| Formula | Space group | Case | Method | Result | experiment |
|---|---|---|---|---|---|
| NbTa$_5$C$_3$ | Cm, monoclinic | ε$_{biax}$ = -1% in the (100) plane | DFT (r2SCAN) | lattice constant a 16.30 Å; lattice constant b 3.084 Å; lattice constant c 4.897 Å; density 13.94 g/cm³; mean distance to the nearest neighbour 2.178 Å; shortest distance from C to its first shell of neighbours 2.172 Å | - |
| Au$_2$Hf | I4/mmm, tetragonal | at 4 GPa | DFT-PBEsol | lattice constant a 3.491 Å; lattice constant c 8.609 Å; density 18.12 g/cm³; mean distance to the nearest neighbour 2.850 Å; shortest distance from Hf to its first shell of neighbours 2.860 Å; longest distance from Hf to its first shell of neighbours 2.860 Å | Au2Hf (MoSi2 type, I4/mmm) at ambient pressure: a = 3.527, c = 8.663 Å |
| gamma-SnF$_2$ | P4$_1$2$_1$2, tetragonal | +3% uniaxial strain parallel to [001] | DFT-PBEsol | lattice constant a 5.015 Å; lattice constant c 8.428 Å; density 4.911 g/cm³; mean distance to the nearest neighbour 2.121 Å; shortest distance from F to its first shell of neighbours 2.121 Å; longest distance from F to its first shell of neighbours 2.315 Å | unstrained SnF2 (C2/c): density = 4.85 g/cm³ (293 K) |
| GaInTe$_2$ | I222, orthorhombic | ε$_{biax}$ = +1% in the (010) plane | DFT-PBE | lattice constant a 7.076 Å; lattice constant b 8.325 Å; lattice constant c 8.575 Å; density 5.782 g/cm³; mean distance to the nearest neighbour 2.916 Å; shortest distance from Ga to its first shell of neighbours 2.695 Å | - |
| trigonal VPdLiF₆ | P3̄1c, No. 163 | - | PBE+U | lattice constant a 5.208 Å; lattice constant c 9.359 Å | - |
| AlB3N4 | Imm2 | at 3 GPa | PBE+D3(BJ) | lattice constant a 2.628 Å; lattice constant b 12.35 Å; lattice constant c 4.694 Å; density 2.517 g/cm³; mean distance to the nearest neighbour 1.495 Å; shortest distance from Al to its first shell of neighbours 1.657 Å | - |
| Y3Al2 | P42/mnm | +1.2% uniaxial strain along [001] | DFT-PBE | lattice constant a 8.217 Å; lattice constant c 7.722 Å; density 4.085 g/cm³; mean distance to the nearest neighbour 3.002 Å; shortest distance from Y to its first shell of neighbours 3.071 Å; longest distance from Y to its first shell of neighbours 3.903 Å | unstrained Y3Al2 (P42/mnm): a = 8.239, c = 7.648 Å; unstrained Y3Al2 (phase not stated): density = 4.101 g/cm³ (X-ray density) |
| AlGa$_4$InAs$_6$ | P3m1, trigonal | - | DFT (r2SCAN) | lattice constant a 4.047 Å; lattice constant c 20.07 Å; density 5.076 g/cm³; mean distance to the nearest neighbour 2.473 Å | - |